(101)-oriented α-cristobalite SiO2 with a single-silanol surface concentration of 4.9 × 10¹⁴ cm⁻², O atom (in C9H24HfN3O3; bonded to H and O) of the adsorbed product of the step O-Hf(NEtMe)3* + O3 → O-Hf(NEtMe)2(NMeCHMe-OOOH)* (earlier: Hf(NEtMe)4 binds at O-H and loses NEtMe as HNEtMe), surface coverage 0.61 nm⁻² by HSE06 ΔSCF on r²SCAN+rVV10 geometries (remark: its lab check passed, but had no case like this; the product may have lower forms; less sure, as electrons probably drifted into a level that the hole pulls down) → O 1s binding energy (referenced to the vacuum level of the adsorbate-free surface, calibrated to one measured line) 540.00 eV, EB(O 1s) − EB(substrate O 1s) 2.05 eV
HfO2(-111) (monoclinic, hydroxylated, 2.3 terminal OH nm⁻² + 2.3 bridging OH nm⁻²), surface O atom (bonded to 2 H and Hf; donating an H bond to O; 0.1 Å above the adsorbate-free surface's top heavy atom) beside reacted MeSO3H (split into CH3O3S (on Hf) and H (on O)), surface coverage 0.76 nm⁻² by HSE06 ΔSCF on r²SCAN+rVV10 geometries (remark: its lab check passed, but had no case like this; other products may be lower) → O 1s binding energy (referenced to the vacuum level of the adsorbate-free surface, calibrated to one measured line) 538.66 eV, EB(O 1s) − EB(substrate O 1s) 3.47 eV
bare non-crystalline Al2O3, surface O atom (bonded to H and 2 Al; level with the adsorbate-free surface's top heavy atom) beside reacted H2S (split into SH (on Al) and H (on O)), surface coverage 0.90 nm⁻² by PBEsol ΔSCF on r²SCAN+rVV10 geometries (remark: its lab check passed, but had no case like this; one small patch, and a learned potential made the glass; other products may be lower) → O 1s binding energy (referenced to the vacuum level of the adsorbate-free surface, calibrated to one measured line) 538.85 eV, EB(O 1s) − EB(substrate O 1s) 1.96 eV